rev-vdW-DF2 predicts that the reaction Rh(cod)(Cp)* → Rh(Cp)* + cod* on Rh(211) (cod: 1,5-cyclooctadiene) (remark: this method puts whole depositions too far uphill) has a Δ_rE for separately adsorbed species of -1.55 eV. RPBE//r²SCAN+rVV10 predicts that the reaction H* + H* → H2(g) (recombinative desorption) at neighbouring atoms of two dimers in one row (Si-H and Si-H) on H-covered Si0.75Ge0.25(001)-2×1 (2.41 nm² cell) (remark: not checked against measurements; one random arrangement of the alloy) has an E_rxn to fully separated products of 2.10 eV, a reaction energy with products still adsorbed of 2.14 eV and an E_des of the gaseous product of -0.03 eV.